Computed values

| crystal | case | functional | remark | product-state length of the newly formed Mo–H bond [Å] |
|---|---|---|---|---|
| amorphous HfO₂ carrying chemisorbed O-MoH(C₅H₅)₂* (from MoCp2H2 + O-H*, H₂ eliminated), 6.7 OH per nm² | reaction MoH(C5H5)2* + H2 → MoH2(C5H5)* + CpH, 1.19 nm² cell | r2SCAN+rVV10 | one patch of a glass that a learned potential made; the reference surface relaxed to a lower form | 1.68 |